With r²SCAN, we obtain for Ta16Cu2Au2AlGa3 (I422) (at 1.5 GPa) a DOS within ~0.4 eV of EF of 0.605 states/eV per atom.